Calculated properties

Formula; Space group; System; Functional; Remark; Result
Mo3Si; Pm-3n; La migration by the vacancy mechanism, on Mo's site, paired with a vacancy of Mo; RPBE on r2SCAN geometries; "not checked against measurements; activation energies built on it missed their lab check"; "migration barrier (along [010]) 4.62 eV; upper bound on the migration barrier (in all three dimensions) 5.01 eV; top of the highest hop in which the guest moves (above the lowest guest-vacancy pair) 4.62 eV"
a-InZnO (In:Zn = 1:3); -; "Zn atom (bonded to 4 O; 3.51 Å from the defect) at an O vacancy holding one H (charge -1; as H on metal; the missing O was bonded to 1 In and 3 Zn; nearest metals Zn at 1.9 Å, Zn at 2.1 Å, Zn at 2.1 Å, In at 2.2 Å and Zn at 3.1 Å)"; LAK on r2SCAN geometries; "such values missed their lab check; a learned potential made the glass; it may ionize in a larger cell; metals trap two of the electrons, and in HSE06 such forms are almost never as stable as charge +1"; quadrupole coupling C_Q of ⁶⁷Zn 18.4 MHz
AlN(10-10), with one NH2 on each top Al and one H on each top N; -; "Ti atom (in Cl3Ti; bonded to 3 Cl, and to 2 N of the surface) of the adsorbed product of the step N-H* + TiCl4 → N-TiCl3* + HCl, coverage 1.08 per nm²"; PBEsol ΔSCF on r2SCAN+rVV10 geometries; "its lab check passed, but had no case like this; its calibration, in a metal, may not carry over; the product may have lower forms; less sure for a transition metal in a compound"; core-level Ti 2p3/2 binding energy (from the vacuum level of the adsorbate-free surface, calibrated to one measured line) 459.47 eV
F⁻-induced scission of the Ti–O bond of Ti(OSiH₃)₂(OH)-OSiH₃ (a model cluster for Ti silicate) in water; -; 3 further explicit waters, etchant at 1 mol/L, a path on which the metal first binds the new group; ωB97M-V/SMD//B3LYP-D4; "this method missed its lab check; the metal has fewer neighbors than in many solids, so may react far more easily than its film; the metal may hold too few waters; ωB97M-V's barriers on metals are below measured ones; forms with a further bridge, which can be much lower, were left out"; "Gibbs energy barrier at 25 °C (largest rise from the reactants or any minimum reached first) 41.2 kJ/mol; log10 of the Eyring rate per bond in s⁻¹ (25 °C, 1 mol/L of etchant) 5.6"
clean TiN(100); -; reaction SiH3(NiPr2) → SiH3* + NiPr2* (dissociative adsorption), 1.16 nm² cell; r2SCAN+rVV10; "not checked against measurements; its electronic state is in doubt"; "adsorption energy before reaction (negative if bound) -1.69 eV; reaction energy (from the separated reactants to the product) -0.35 eV"
SiCl3OH adsorbed on Si-terminated tetragonal WSi2(112) precovered with 12.9 O per nm²; -; 1.24 nm² cell; r2SCAN+rVV10//rev-vdW-DF2; "the same calculation in rev-vdW-DF2 missed its lab check on clean surfaces; the surface itself rearranges; it may split as it lands; may include a further rebuilding of the surface; it binds differently on the clean surface"; change in adsorption energy from the clean surface (positive if weaker) -0.56 eV
polar o-HfO₂ co-doped on the cation sublattice with Sr (6.25%) and W (6.25%); -; stress-free, one quasi-random Hf28Sr2W2O64 cell; r2SCAN+rVV10; not checked against measurements; calculated band gap (counting any defect levels) 2.88 eV
bixbyite indium oxide; -; Vac(O)–Mg(In) complex, on the In site with 6 O neighbours at a mean 2.19 Å, net spin 1 μB at charge +2 and 0 μB at charge +1, in a metastable form at charge +1; HISS; such values missed their lab check; vertical emission energy if radiative (electron capture at charge +2) 1.31 eV
IGZO; P2/m, No. 10; Oᵢ–Hf(In) complex, with its cations ordered, on the In site with 6 O neighbours at a mean 2.19 Å, net spin 1 μB at charge 0 and 0 μB at charge -1; r²SCAN; "one charge is never the lowest (negative U); from an extrapolated curve; such barriers missed their lab check, and real ones can be far lower"; classical capture barrier from the configuration-coordinate curves (hole capture at charge -1) 0.04 eV
(110) surface of RuAl with 1.0 terrace F per nm²; -; etch step *RuF + *F → RuF2(g) (the Ru is an adatom, and takes F from the terrace), 1.00 nm² cell; RPBE//r2SCAN+rVV10; "not checked against measurements; its electronic state is in doubt; r2SCAN+rVV10's magnetism here may be an artefact"; activation barrier 0.74 eV
ZrCl4 adsorbed on Cu(100), with half a layer of Cl in fourfold hollows (c(2×2)); -; coverage 0.99 per nm², intact; r2SCAN+rVV10; -; "net Bader charge on the adsorbate 0.00 e; work function change on adsorption 0.23 eV"
periclase (magnesium oxide); -; Vac(Mg)–F(O) complex, charge +1, spin 1, about Cs symmetry, nucleus: O with 5 Mg at 2.13 to 2.24 Å, 2.96 Å from the atom with the most spin; PBEsol on HSE06 geometries; HSE06, which gave the structure, may spread the hole too far; "isotropic ¹⁷O hyperfine coupling a -11.0 MHz; axial ¹⁷O hyperfine coupling b (A∥ = a + 2b) -31.1 MHz; quadrupole coupling eQVzz/h of ¹⁷O -7.16 MHz; net spin on the atom (in its Voronoi cell) 0.461 electrons"